- baddeleyite (ZrO₂), Al(Zr)-Ge(Zr) associate, charge 0, spin 1/2, about C1 symmetry, nucleus: O with 1 Al at 1.93 Å and 1 Zr at 2.21 Å, with the most spin: hybrid DFT (HSE06) (remark: a lower, rearranged state exists) ¹⁷O HFC principal value Aii (lowest in magnitude) 70.8 MHz, ¹⁷O A-tensor eigenvalue of intermediate magnitude 71.6 MHz, largest-magnitude principal value of the ¹⁷O hyperfine tensor -300 MHz, core-polarisation term of the isotropic ¹⁷O HFCC 106 MHz